LDA predicts that Ti2Ta2NbVC6 (space group Amm2, #38) (remark: doubtful: it includes the strain energy of another functional's geometry) has an excess enthalpy over a mechanical mixture of I4mm TiTaNbC3 and I4mm TiTaVC3 of 7.026 meV/atom.